DFT results

Formula & Symmetry & System & experimental value & Theory & Remark & Magnetization M [μB/atom] \\
\hline
monoclinic Co$_5$Ta & C2/m & - & - & SOGGA & - & 0.8 \\
orthorhombic FeOPdTe & Pmmn & parallel magnetic moments & - & PBEsol+SOC & - & 0.8 \\
cubic Mn$_3$Si & Fm$\bar{3}$m & biaxially strained by +1% in the (001) plane & - & DFT-LDA & - & 0.4 \\
VW3S7Te & P3m1 & - & - & HISS & - & 0.1 \\
orthorhombic CaCoY & Cmcm & ferromagnetic & - & r²SCAN & - & 0.2 \\
EuNi4Sb2 & R-3m & - & - & HSE12s & - & 1.4 \\
cubic AsErNi & F$\bar{4}$3m & - & - & r²SCAN & - & 1.0 \\
CoPd & R-3m & at 6 GPa & CoPd (Fm-3m) at ambient pressure: saturation moment per atom = 1.16 μB (extrapolated to 0 K and infinite field, magnetic induction) & MN15-L & - & 1.1 \\
Fe7Ir3PdNi3 & P4mm & - & - & HISS & doubtful: the run may have ended in a false, metastable or unconverged electronic or spin state & 2.0 \\
tetragonal Co$_3$FeTi$_4$ & P4/mmm & - & - & GGA-PBEsol & - & 0.2 \\
orthorhombic AgCuMn$_4$Pt$_2$ & C222 & - & - & GGA-PBEsol & - & 0.0 \\
tetragonal MnPd$_9$Ta$_2$ & I4/mmm & -2.4% uniaxial deformation along [100] & - & HSE & not the ground state & 0.4 \\
tetragonal FeNiZr$_6$ & I4/mmm & - & - & WC & - & 0.1 \\
Fe$_7$W$_6$ mu phase & - & - & - & GGA-PBEsol & doubtful & 0.3 \\
tetragonal INU & P4/nmm & - & - & rev-vdW-DF2 & - & 0.7 \\
V2FePd5 & P-4m2 & - & - & GGA-PBEsol & doubtful & 0.1 \\
trigonal AgF$_6$Ru & P$\bar{3}$1c & - & - & BEEF-vdW & - & 0.4 \\
orthorhombic CoMn$_5$ & Cmmm & - & - & GGA-PBEsol & doubtful: a reported test of magnetic order or of stability may not show what is said of it & 0.0 \\
CrS$_4$Sb & - & nanosheet & - & rev-vdW-DF2 & not the ground state & 0.4 \\
rhombohedral Ag$_3$Mn$_3$Se$_8$V & R$\bar{3}$m & - & - & r²SCAN & - & 0.9 \\
triclinic F$_2$FeS$_6$ & P$\bar{1}$ & magnetic moments reversed on every other (001) plane & - & HSE & - & 0.0 \\
trigonal Al$_3$Co$_2$Pt & P3m1 & - & - & v2-sregTM & - & 0.6 \\
IrCo4Ni2 & R3m & - & - & r²SCAN & - & 1.3 \\
monoclinic HfSe$_3$TeV & Pm & ferromagnetic & - & DFT-LDA & - & 0.2 \\
rhombohedral CaFeO$_6$Sb$_2$ & R3 & lattice parameters set to CaFeBi$_2$O$_6$ values & - & PBEsol+SOC & - & 0.4 \\
tetragonal CrGa$_3$ & I4/mmm & - & - & HISS & not the ground state & 1.0 \\
RuCoSi & P4/nmm & +3% biaxial strain in the (001) plane & - & GGA-PBEsol & - & 0.3 \\
Pt4NiCu5 & P4/mmm & -1% biaxial strain in the (001) plane & - & r²SCAN & - & 0.1 \\
Ti3Se4 & C2/m & +2.4% shear strain between [010] and [001] & - & GGA-PBEsol & doubtful & 0.0 \\
tetragonal ordered Co$_2$Ge$_{0.5}$Si$_{0.5}$ & P4/mmm & lattice parameters set to Pt$_4$GeSi values & - & MS-B86bl & - & 0.8 \\
tetragonal CrZn & P4/nmm & parallel magnetic moments & - & r²SCAN & - & 0.0 \\
tetragonal Co$_4$CuTi$_5$ & P4/mmm & - & - & GGA-PBEsol & - & 0.2 \\